1. layered hexagonal GaN doped with 8.33 cat% In, held flat, wz (0001) in-plane lattice, ε$_∥$ = -2%, 1 SQS, Ga$_{44}$In$_4$N$_{48}$: r2SCAN+rVV10 (remark: not checked against measurements) energy relative to the wurtzite film 666.3 meV per formula unit
2. C$_2$H$_2$ adsorbed at the Si-terminated ZrSi$_2$(021) surface, indexed with c < a < b: detailed balance with unit sticking on RPBE//rev-vdW-DF2 (remark: the same calculation in rev-vdW-DF2 missed its lab check on binding energies) log10 of the desorption rate constant in s⁻¹ (200 °C) -2.3, log10 of the desorption rate constant in s⁻¹ (300 °C) 1.1, log10 of the desorption rate constant in s⁻¹ (400 °C) 3.5
3. Si cluster model Si(OH)$_3$-SiH$_2$OH undergoing Si-Si oxidation by aqueous peroxyacetic acid, 3 additional explicit water molecules, 1 M etchant, stepwise oxidation: LC-ωPBE-D3(BJ)/SMD//B3LYP-D4 (remark: this method missed its lab check; the change with temperature is unreliable; a lower path may exist) log10 of the Eyring rate per bond in s⁻¹ (80 °C, 1 mol/L of etchant) -1.4
4. a free-standing (010) film of 6 cation layers cut from non-polar orthorhombic (Pbcn) ZrO2, indexed on a 5.0 × 5.6 × 5.2 Å cell, bare: HSE06 on r2SCAN+rVV10 geometries (remark: not checked against measurements; the Pbcn crystal isn't quite a minimum; it may have no barrier to the lower form; only metastable; the k-mesh can miss a band edge) electron affinity (from the bulk band edge, mean of both faces) -0.43 eV
5. cubic gallium(III) phosphide, $\mathrm{Vac_{P}}$–$\mathrm{Zn_{Ga}}$ pair, charge +1, spin 1/2, about C3v symmetry, nucleus: Zn with 3 P at 2.30 Å, part of the defect, 4.32 Å from the atom with the most spin: hybrid DFT (HSE06) (remark: this charge is never the stable one; the isotropic part lacks core polarization) isotropic ⁶⁷Zn hyperfine coupling a 1.90 MHz, axial ⁶⁷Zn hyperfine coupling b (A∥ = a + 2b) 1.08 MHz
6. rock salt-type AlN:Ga,Y (8.33% Ga, 8.33% Y, relative to all cations), unstressed, disorder represented by a single Al$_{40}$Ga$_4$Y$_4$N$_{48}$ quasirandom cell: DFT (PBEsol) (remark: the same calculation in r2SCAN+rVV10 missed its lab check) energy relative to the wurtzite phase 284.6 meV per formula unit
7. decomposition of surface-bound HCOOH to surface-bound HCOO and H on Mo(110) with 2.9 coadsorbed (CH$_3$)$_3$CN per nm², surface cell area 1.75 nm²: r2SCAN+rVV10//rev-vdW-DF2 (remark: the same calculation in rev-vdW-DF2 missed its lab check on clean surfaces' barriers) activation barrier from the adsorbed reactant 0.43 eV, reverse activation barrier from the separately adsorbed products 1.97 eV
8. bare Co(0001), surface Co atom (bonded to 9 Co, and to W of the adsorbate; 0.2 Å below the adsorbate-free surface's top heavy atom) beside reacted WCl6 (split into Cl4W (on Co) and 2 × Cl (on Co)), coverage 1.19 per nm²: PBEsol ΔSCF on r2SCAN+rVV10 geometries (remark: its lab check passed, but had no case like this; other products may be lower; about the mean of a spin-split line) core-level Co 2p3/2 binding-energy shift (relative to the substrate's own line) 0.33 eV